* free-standing ZrO2 slab (parent phase: tetragonal P42/nmc, orientation: (100), cation layers: 8), indices for (a, b, c) = (3.6, 3.6, 5.2) Å, 3 HCl(ads) per 37 Å² on each side: one-shot HSE06 on r2SCAN+rVV10 orbitals and geometries (remark: not checked against measurements; some molecules are loosely bound and turn easily; sensitive to the arrangement of H; the k-mesh can miss a band edge) ionisation energy I (mean of top and bottom faces) 8.52 eV, depth of the conduction band minimum below the vacuum level, averaged over both faces 3.36 eV, theoretical electronic band gap (counting any surface states) 5.16 eV
* the gas-phase reaction ZrBr(OMe)3 → Zr(OMe)3 + Br: a collision-limit estimate on r2SCAN-D4//PBE0-D3(BJ) (remark: not checked against measurements) upper bound on log10(k∞/s⁻¹) at 200 °C -30.4, upper bound on log10(k∞/s⁻¹) at 300 °C -22.0, upper bound on log10(k∞/s⁻¹) at 400 °C -16.1
* CH3CH(CH)NC(CH3)O* + O* → CH3CH(C)NC(CH3)O* + OH* step on the (0001) surface of Co: harmonic transition-state theory on RPBE//rev-vdW-DF2 common logarithm of the rate constant of the forward reaction in s⁻¹ per site, at 200 °C and unit coverages 0.7, common logarithm of the rate constant of the forward reaction in s⁻¹ per site, at 300 °C and unit coverages 3.0, common logarithm of the rate constant of the forward reaction in s⁻¹ per site, at 400 °C and unit coverages 4.5, log10 of the reverse rate coefficient in s⁻¹ per surface site at 300 °C, for unit coverages of the reacting species 3.9
* Mo(110) with adsorbed InCl3 and no other surface species or termination layer, coverage 0.89 per nm², reacted: split into In (on Mo) and 3 × Cl (on Mo), 3 In-Cl bonds opened: rev-vdW-DF2 (remark: the same calculation in r2SCAN+rVV10 missed its lab check; counts from the monomer, though the vapour can be largely dimers) E_ads for reactive adsorption from the gas phase (negative if exothermic) -6.10 eV
* CH3C(O)CHC(CH2)O* → CH2C(O)CHC(CH2)O* + H* on Ni(111): RPBE//rev-vdW-DF2 (remark: not checked against measurements) reaction energy at infinite separation of the adsorbed species 0.25 eV
* Cl-covered Si(001)-2×1, reaction AsH3(g) + Cl* → AsH2* + HCl(g) (exchange with a surface group; the two bonds swap partners) at a surface Ge atom next to Ge, surface cell area 2.36 nm²: r2SCAN+rVV10 (remark: not checked against measurements; includes a rearrangement after desorption) overall barrier height, largest energy difference between any state and a later, higher one, counting desorption 0.79 eV
* gaseous AlBrI2, name: bromodiiodoaluminium: ωB97X-D3(BJ) vibrational wavenumber in the harmonic approximation (mode 1 out of 6, lowest first) 68 1/cm, vibrational wavenumber in the harmonic approximation (mode 2 out of 6, lowest first) 77 1/cm, vibrational wavenumber in the harmonic approximation (mode 3 out of 6, lowest first) 157 1/cm, vibrational wavenumber in the harmonic approximation (mode 4 out of 6, lowest first) 193 1/cm, vibrational wavenumber in the harmonic approximation (mode 5 out of 6, lowest first) 468 1/cm, vibrational wavenumber in the harmonic approximation (mode 6 out of 6, lowest first) 501 1/cm
* O_i defect in amorphous In-Ga oxide, cation ratio In:Ga = 1:1, peroxo site, q = 0 geometry: d(O–Ga) = 1.90 Å, d(O–In) = 2.18 and 2.53 Å, d(O′–In) = 2.13 and 2.43 Å: r2SCAN (remark: a learned potential made the glass; not checked against measurements, and a related check on crystals missed; a single hole may be bound too weakly; one site in one model) E_CBM - E(0/-) 0.78 eV, E_CBM - E(-/2-) 0.91 eV, E(0/-) - E_VBM 0.70 eV, E(-/2-) - E_VBM 0.57 eV
* hfac* + H2O* → Hhfac* + OH* on Ir(111), Hhfac: hexafluoroacetylacetone (enol), hfac: hexafluoroacetylacetonate: harmonic transition-state theory on rev-vdW-DF2 (remark: this method missed its lab check on barriers; a lower minimum lies just before the saddle) common logarithm of the rate constant of the forward reaction in s⁻¹ per site, at 200 °C and unit coverages 9.2, common logarithm of the rate constant of the forward reaction in s⁻¹ per site, at 300 °C and unit coverages 9.6, common logarithm of the rate constant of the forward reaction in s⁻¹ per site, at 400 °C and unit coverages 9.9
* splitting of chemisorbed or physisorbed CHCHCHCH into CHCHCH* + CH* on aluminum-terminated θ-CuAl2(001): harmonic transition-state theory on RPBE//rev-vdW-DF2 200 °C forward rate constant, log10(k/s⁻¹) 1.8, 300 °C forward rate constant, log10(k/s⁻¹) 3.8, 400 °C forward rate constant, log10(k/s⁻¹) 5.3, log10 of the reverse rate coefficient in s⁻¹ per surface site at 300 °C, for unit coverages of the reacting species -2.8
* gaseous PFCl2⁺, doublet, cation of: dichlorofluorophosphine: ωB97X-D3(BJ) vibrational wavenumber in the harmonic approximation (mode 1 out of 6, lowest first) 203 1/cm, vibrational wavenumber in the harmonic approximation (mode 2 out of 6, lowest first) 284 1/cm, vibrational wavenumber in the harmonic approximation (mode 3 out of 6, lowest first) 334 1/cm, vibrational wavenumber in the harmonic approximation (mode 4 out of 6, lowest first) 574 1/cm, vibrational wavenumber in the harmonic approximation (mode 5 out of 6, lowest first) 703 1/cm, vibrational wavenumber in the harmonic approximation (mode 6 out of 6, lowest first) 1003 1/cm
* amorphous HfO2 with 6.7 OH/nm², reaction O-[C4H12NSi]* + Ru(EtCp)2 → O-Ru(EtCp)* + [C4H12NSi]EtCp (Ru(EtCp)2 = bis(ethylcyclopentadienyl)ruthenium) at a full inhibitor layer of bis(dimethylamino)dimethylsilane (bound by SiMe2(NMe2)2 + H* → SiC4H12N* + C2H7N; 1.7 per nm²), less one molecule per cell,, surface cell area 1.19 nm², p = 10 Pa: transition-state theory on r2SCAN+rVV10 (remark: not checked against measurements; a higher saddle may lie on the way; an unconfirmed saddle; one patch of a glass that a learned potential made; other bonds change too; with estimated vibrations) log10 of the prefactor of the reaction from the adsorbed state in s⁻¹ at 250 °C 12.5, log10(k/s⁻¹) from the adsorbed state at 250 °C -24.2
* gas-phase electron-impact dissociative ionization VOF2 + e⁻ → F⁺ + VOF + 2e⁻: B2GP-PLYP-D3(BJ)//ωB97X-D3(BJ) (remark: not checked against measurements) reaction threshold energy from thermochemistry at 0 K 23.10 eV
* antiperovskite CTlY3, r2SCAN-optimized geometry: LAK + Boltzmann transport with a constant mean free path (remark: the same calculation in r2SCAN missed its lab check; its Fermi surface is small, so slight doping could change this greatly) ordinary Hall coefficient R_0 in the weak-field limit at 295 K (negative for electron-like carriers) -219 ×10⁻¹⁰ m³/C
* Sr/Ge co-substituted wurtzite GaN with cation-site fractions of 25% Sr and 25% Ge, σ = 0, single SQS configuration, Ga24Sr12Ge12N48: r2SCAN+rVV10 mass density 5.558 g cm⁻³
* electron-induced dipolar dissociation of gaseous COI2 into O⁻ and CI2⁺: ωB97M-V//ωB97X-D3(BJ) (remark: not checked against measurements) reaction threshold energy from thermochemistry at 0 K 14.14 eV
* MnP-type PdSi(010) roughened by a half-monolayer strip of its own atoms between two straight steps, steps spaced roughly 12.3 Å apart, supercell area A = 137 Å²: r2SCAN + Boltzmann transport (remark: this method missed its lab check on pure metals) 1 - p (0 for a specular surface) 0.757, current-direction-averaged slope of film resistivity versus inverse thickness per surface, thick-film limit 17.40 μΩ cm nm, excess resistivity–thickness product per surface in the thick-film limit, with current along the [100] step edges 10.60 μΩ cm nm, surface-induced resistivity increment times thickness, Δρ_s·d, per surface (thick film, transport along [001], perpendicular to the steps) 24.06 μΩ cm nm
* SiMe2Cl2 adsorbed on α-cristobalite SiO2(101) with 4.9 single silanols per nm², undissociated, 0.61 molecules/nm²: HSE06-D3//r2SCAN+rVV10 (remark: the same calculation in r2SCAN+rVV10 missed its lab check) adsorption energy, defined as E(adsorbate/surface) − E(surface) − E(free adsorbate) -0.64 eV
* bare (0001)-oriented ruthenium surface, C atom (bonded to 3 H and N, and to Ru of the surface; one of 2 alike) of intact adsorbed Ta(NMe2)5, adsorbate coverage of 0.99 per nm²: RPBE ΔSCF on r2SCAN+rVV10 geometries (remark: its lab check passed, but had no case like this; at best metastable, as a reacted form is lower) Fermi-referenced C 1s XPS binding energy calibrated to a single measured peak 285.11 eV
* amorphous Si3N4 with 4.3×10¹⁴ cm⁻² NH2 and 4.3×10¹⁴ cm⁻² NH, reaction N-H* + Ru(EtCp)2 → N-Ru(EtCp)* + EtCpH (Ru(EtCp)2 = bis(ethylcyclopentadienyl)ruthenium) at a full inhibitor layer of HCOOH (bound by HCOOH + NH2* → CHO2* + NH3; 4.3 per nm²), less one molecule per cell,, surface cell area 1.16 nm², p = 10 Pa: transition-state theory on optB88-vdW//r2SCAN+rVV10 (remark: not checked against measurements; an unconfirmed saddle; crowded by its periodic images; its edge-sharing tetrahedra may be unusually reactive; one patch of a glass that a learned potential made; the separated products may be too high; the slab has a lower form; with estimated vibrations) log10 of the net rate per site in s⁻¹ at 150 °C, for this reaction in the absence of competing ones -20.5, log10 of the net rate per site in s⁻¹ at 250 °C, for this reaction in the absence of competing ones -16.6, log10 of the net rate per site in s⁻¹ at 350 °C, for this reaction in the absence of competing ones -14.2
* NH3-mediated hydrolytic Ge–Ge scission of GeH2(GeH3)-GeH3, a cluster model for germanium, in water, extra explicit H2O: 3, etchant: 1 mol/L, pathway: direct, no adduct: LC-ωPBE-D3(BJ)/SMD//B3LYP-D4 (remark: this method missed its lab check; ωB97M-V's barriers for Ge and SiGe are far above those from measured etch rates) maximum Gibbs energy rise from the reactants or any minimum to a later transition state at 25 °C 145.5 kJ mol⁻¹, log₁₀(k_TST/s⁻¹) per bond (25 °C, [etchant] = 1 M) -12.7
* free pair of neutral carbon and chlorine atoms, most stable electronic state found: scalar-relativistic r2SCAN energy of the HOMO with the atoms 1.4 Å apart -4.45 eV
* O interstitial in amorphous In-Ga-Zn-O (In:Ga:Zn = 10:1:1), at a site where it rests at charge 0 as a peroxide ion, with O bonded to In at 2.13 Å, In at 2.20 Å, and O bonded to In at 2.14 Å, In at 2.29 Å, In at 2.47 Å, Fermi level at the conduction band minimum, against ½O2: HISS (remark: a learned potential made the glass; not checked against measurements, and a related check on crystals missed; a single hole may be bound too weakly; one site in one model) formation energy at charge -1 0.00 eV
* H_i in low-density a-InGaZnO4 (ρ = 5.53 g/cm³), simulation cell of 168 atoms, sample ID 8, Fermi level at the conduction band bottom, energies vs. ½H2: HISS (remark: a learned potential made the glass; not checked against measurements) formation energy at the most stable site in charge state +1 -0.82 eV, formation energy at the energetically preferred site for net charge -1, taking only the hydride form for the -1 state 0.01 eV
* 180° polarization domain wall on (10-10) in wurtzite-structure MgTe, zigzag IDB* between domains of opposite polarity: HSE06 on r2SCAN+rVV10 geometries (remark: not checked against measurements) domain wall formation energy (DWE) 62.9 mJ/m², Peierls energy barrier for one-step translation of the whole domain wall 155.3 mJ/m²
* perovskite (SrTiO3)_4 containing 1 substitutional Ba at Sr positions, (001) film at +1% biaxial strain, space group Pmm2: PBEsol (remark: not checked against measurements; for one orientation of the dopants; its symmetry isn't settled) theoretical electronic band gap 2.05 eV
* HZO in Pc, No. 7, complex of Al at the Hf position and a vacancy on the O sublattice, polar orthorhombic phase, Hf and Zr in alternate (001) planes, charge 0, spin 1/2, on the O site with 2 Hf and 2 Zr at a mean 2.19 Å, about C1 symmetry, nucleus: O with 1 Al at 2.01 Å, 2 Zr at 2.19 to 2.46 Å and 1 Hf at 2.21 Å, 2.21 Å from the atom with the most spin: r2SCAN on HSE06 geometries (remark: in a test radical the isotropic part was over 25% off the all-electron value) isotropic hyperfine parameter a for ¹⁷O -9.69 MHz, ¹⁷O axial hyperfine parameter b with A∥ = a + 2b -2.39 MHz
* zinc telluride in F-43m, No. 216, O_Te at the (111) CTB, rotation twin, q = 0: HSE06 on r2SCAN geometries (remark: not checked against measurements) segregation energy at the site closest to the fault plane (negative = bound) -0.020 eV
* In2O3 (Ia-3) with Ta on 6.25% of the In sites (1.9×10²¹ cm⁻³), periodic array of neutral dopants, site beside 6 O, at the undoped r2SCAN lattice, site symmetry 2, no spin-orbit coupling: HSE06 on r2SCAN geometries (remark: not checked against measurements; another form is close in energy, and other methods may prefer it) host-core-aligned shift of the valence band maximum (VBM) with doping -0.190 eV, unfolded spectral weight of the valence band maximum 84 %, percentage contribution of tantalum to the valence band maximum (VBM) 0.2 %, doping-induced conduction band edge shift (aligned at the host cores) -0.294 eV, spectral weight retained by the conduction band edge 98 %, atom-projected weight of Ta at the conduction band edge E_C 1.4 %
* the fcc Ir(111) / 1 atomic plane of bcc W(110) / fcc Ir(111) junction, listed from the bottom up, matched at 15:14:15 surface cells, strained by up to 1.8%, each crystal's close-packed rows turned from the last one's by 11° then 11°, the two leads twinned: PBEsol + SOC + Landauer transport (remark: the same calculation in r2SCAN missed its lab check on sharp joins of pure metals; an idealized interface; a layer is distorted or partly rebuilt) area-normalized resistance 1.02 fΩ m², mean electron reflectivity 64.6 %, specific Landauer conductance (per unit area) 0.6346 ×10¹⁵ S/m²
* stepped Si(001)-(2×1) with nonrebonded SB steps, H-terminated except at the reaction site, reaction SiH2Cl2(g) → SiHCl2* + H* (dissociative adsorption) at two neighbouring atoms of a step's edge (bare Si and bare Si), surface cell area 4.73 nm²: RPBE//r2SCAN+rVV10 (remark: r2SCAN+rVV10 missed its lab check on barriers; a spin crossing wasn't calculated) forward reaction barrier from the adsorbed state 0.34 eV, transition-state energy relative to the separated reactants 0.59 eV, reverse reaction barrier 2.08 eV, ΔE‡_overall, largest rise from any state to a subsequent one 0.59 eV
* silicon carbide in P63mc, No. 186, recoil event initiated on the carbon sublattice, 4H stacking, struck atom on one of the non-equivalent sites with 4 Si first neighbours, 0 K cell of 192 atoms, knocked towards a bonded neighbour approx. 3° from head-on, 3° from a first-neighbour direction, polar angle 68° from c, Si atom 1.9 Å ahead along the recoil line and 0.1 Å off it: r2SCAN molecular dynamics (remark: not checked against measurements; from the kinematics of one head-on collision with a free atom) lowest H ion impact energy that can deliver the threshold recoil for any residual damage 143 eV, lowest He ion impact energy that can deliver the threshold recoil for any residual damage 54.7 eV, lowest B ion impact energy that can deliver the threshold recoil for any residual damage 41.1 eV, lowest F ion impact energy that can deliver the threshold recoil for any residual damage 43.2 eV, lowest Ar ion impact energy that can deliver the threshold recoil for any residual damage 57.7 eV, lowest As ion impact energy that can deliver the threshold recoil for any residual damage 86.1 eV